{"compound": "HfZrSn2S8", "space_group": "C2/m", "system": "-1.2% biaxial strain in the (001) plane", "method": "PBEsol", "remark": "doubtful: the gap is so narrow that the bands may be inverted", "mean electron effective mass [electron masses]": 0.48}
{"compound": "ordered Ba0.5Sr0.5ZrO3", "space_group": "Imm2", "system": "under uniaxial strain of -1% in the [100] direction", "method": "rSCAN", "mean electron effective mass [electron masses]": 0.71}
{"compound": "Na2Se4SiZn", "space_group": "I-4", "system": "at a pressure of 4 GPa", "method": "PBEsol", "mean electron effective mass [electron masses]": 0.20}
{"compound": "C7H11NO5", "space_group": "P-1", "system": "under uniaxial strain of +2% in the [010] direction", "method": "r2SCAN", "remark": "doubtful", "mean electron effective mass [electron masses]": 6.65}
{"compound": "C34H16", "space_group": "P21/c", "system": "-2.25% biaxial strain in the (001) plane, other dimensions held", "method": "r2SCAN+D3(BJ)", "mean electron effective mass [electron masses]": 1.12}
{"compound": "Au2CdGeS3Se", "space_group": "Cm", "method": "SCAN+rVV10", "mean electron effective mass [electron masses]": 0.31}
{"compound": "corundum-type indium oxide", "space_group": "R-3c", "system": "under uniaxial strain of -3% in the [1-100] direction", "method": "HSE06", "mean electron effective mass [electron masses]": 0.21, "expt.": "unstrained In2O3 (Ia-3): electron mass 0.3 m_e (density-of-states)"}
{"compound": "C10H4N2S2", "space_group": "P21/c", "system": "+1% biaxial strain in the (010) plane", "method": "r2SCAN+D3(BJ)", "mean electron effective mass [electron masses]": 2.45}
{"compound": "2H-tungsten ditelluride", "space_group": "P6_3/mmc", "system": "at a pressure of 4 GPa", "method": "TM", "mean electron effective mass [electron masses]": 0.38}
{"compound": "SnO2 (tin dioxide)", "space_group": "I4/m", "system": "sheared by +2.25% between the [100] and [001] axes", "method": "r2SCAN", "mean electron effective mass [electron masses]": 0.31, "expt.": "unstrained SnO2 (P42/mnm): electron mass 0.3 m_e (density-of-states)"}
{"compound": "NbI5", "space_group": "P-1", "system": "at 4 GPa", "method": "HSE06+D3(BJ)", "remark": "doubtful", "mean electron effective mass [electron masses]": 1.32}
{"compound": "C2H6N4Se2", "space_group": "P21/c", "system": "at 1.5 GPa", "method": "LDA", "mean electron effective mass [electron masses]": 2.95}
{"compound": "H2NTl", "space_group": "P2_1/m", "system": "ε_biax = +1.5% in the (001) plane", "method": "r2SCAN+rVV10", "remark": "doubtful: a label or description may not fit the structure that was computed", "mean electron effective mass [electron masses]": 0.34}
{"compound": "C16H11N3", "space_group": "P-1", "system": "at 4 GPa", "method": "LDA", "mean electron effective mass [electron masses]": 3.64}
{"compound": "CsHgN3O6", "space_group": "R3", "method": "HSE06", "mean electron effective mass [electron masses]": 0.43}
{"compound": "CdAs2 (cadmium diarsenide)", "space_group": "I4_122", "system": "ε_biax = -1.6% in the (100) plane", "method": "HLE17", "mean electron effective mass [electron masses]": 0.12, "expt.": "unstrained CdAs2 (I4122): electron mass 0.2 m_e"}
{"compound": "InS", "space_group": "Pnnm", "system": "+1.5% uniaxial strain along [100]", "method": "r2SCAN", "mean electron effective mass [electron masses]": 0.39, "expt.": "unstrained InS (orthorhombic, Pnnm): electron mass 0.4 m_e"}
{"compound": "ordered Ge0.25Sn0.75S1.75Se0.25", "space_group": "R3m", "system": "same cell size and shape as HfSn3S7Se", "method": "r2SCAN", "mean electron effective mass [electron masses]": 0.42}
{"compound": "zinc aluminate spinel", "space_group": "Fd-3m", "system": "sheared by +3% between the [001] and [110] axes", "method": "LDA", "mean electron effective mass [electron masses]": 0.35}
{"compound": "ClHSTi", "space_group": "R3m", "method": "LDA", "mean electron effective mass [electron masses]": 1.19}
{"compound": "CuGaSe2 (copper gallium diselenide)", "space_group": "P4_2/m", "method": "PBEsol", "mean electron effective mass [electron masses]": 0.55}
{"compound": "Al2LuMg3N3O3", "space_group": "C2/m", "method": "HSE06", "mean electron effective mass [electron masses]": 0.29}
{"compound": "CaO3Sb", "space_group": "R-3", "method": "PBEsol", "mean electron effective mass [electron masses]": 0.50}
{"compound": "La2O3", "space_group": "Pnma", "method": "TASK", "mean electron effective mass [electron masses]": 0.83}